Simulation summary

r²SCAN, for its lowest face predicts that KBa2Mo2ReO12 (C2/c) has a specific surface energy of 0.21 J m⁻² and an ionization potential of the surface of 7.20 eV.
r²SCAN, for its lowest face gives VW5Sn (I4/mmm) a specific surface energy of 0.76 J m⁻² and a workfunction ϕ of 4.58 eV.
r²SCAN, for its lowest face gives CsCo6Ge8 (P6/mmm) a specific surface energy of 0.30 J m⁻² and a workfunction ϕ of 1.25 eV.
r²SCAN, for its lowest face predicts that In4Ga3O9(AsO4) (R-3) has a specific surface energy of 0.11 J m⁻² and an ionization potential of the surface of 9.75 eV.
r²SCAN+rVV10, for its lowest face gives HgSe (Pmma) a specific surface energy of 0.21 J m⁻² and an ionization potential of the surface of 5.32 eV.
PBEsol, for its lowest face gives CsK2Pd4Sn2 (Fmm2) a specific surface energy of 0.08 J m⁻² and a workfunction ϕ of 1.83 eV.
r²SCAN, for its lowest face predicts that Hf3InB4Bi (P3m1) has a specific surface energy of 0.13 J m⁻² and a workfunction ϕ of 3.90 eV.
r²SCAN, for its lowest face predicts that Ti17O32 (I-4m2) has a specific surface energy of 0.73 J m⁻² and a workfunction ϕ of 4.33 eV.
r²SCAN+rVV10, for its lowest face predicts that SnV2Br6 (P-31c) has a specific surface energy of 0.22 J m⁻² and an ionization potential of the surface of 4.90 eV.
r²SCAN+rVV10, for its lowest face gives NaLi2Sr8Cu2Si4Cl5 (R-3m) a specific surface energy of 0.39 J m⁻² and a workfunction ϕ of 2.11 eV.
PBEsol, for its lowest face gives Ba5LaTh25P32 (P2/m) a specific surface energy of 0.67 J m⁻².
r²SCAN+rVV10, for its lowest face gives W3SbSe5 (Cm) a specific surface energy of 0.22 J m⁻² and a workfunction ϕ of 5.20 eV.
r²SCAN+U, for its lowest face predicts that MnTi3O8 (C2/m) has a specific surface energy of 0.46 J m⁻² and an ionization potential of the surface of 8.05 eV.
r²SCAN, for its lowest face predicts that Na2TiTaAl4 (P4/mmm) has a specific surface energy of 0.46 J m⁻² and a workfunction ϕ of 2.14 eV.
PBEsol, for its lowest face predicts that Li2Hf5B8 (P-3m1) has a specific surface energy of 0.45 J m⁻² and a workfunction ϕ of 3.06 eV.
r²SCAN+rVV10, for its lowest face predicts that CsRh4Zn2As2 (P4/mmm) has a specific surface energy of 0.50 J m⁻² and a workfunction ϕ of 1.20 eV.
r²SCAN, for its lowest face predicts that ZnAl (R-3m) has a specific surface energy of 0.72 J m⁻² and a workfunction ϕ of 4.10 eV.
r²SCAN+rVV10, for its lowest face gives CsRbNi18In16Sb4 (R3m) a specific surface energy of 0.12 J m⁻².
r²SCAN+rVV10, for its lowest face predicts that Na4RuH6 (P4/mnc) has a specific surface energy of 0.56 J m⁻² and an ionization potential of the surface of 2.70 eV.
r²SCAN, for its lowest face gives GeTa2O6 (C2/c) a specific surface energy of 0.38 J m⁻² and an ionization potential of the surface of 6.26 eV.
r²SCAN, for its lowest face gives Ca6Sn2O (Fm-3m) a specific surface energy of 0.72 J m⁻² and an ionization potential of the surface of 2.06 eV.
r²SCAN, for its lowest face predicts that Mg5Ti2Nb2C3O6 (P-3m1) has a specific surface energy of 1.28 J m⁻² and a workfunction ϕ of 2.19 eV.
r²SCAN, for its lowest face gives NaVO3 (Pbcn) a specific surface energy of 0.35 J m⁻² and an ionization potential of the surface of 7.29 eV.
r²SCAN, for its lowest face gives LaY5HgN6 (P4/nmm) a specific surface energy of 0.27 J m⁻² and a workfunction ϕ of 3.86 eV.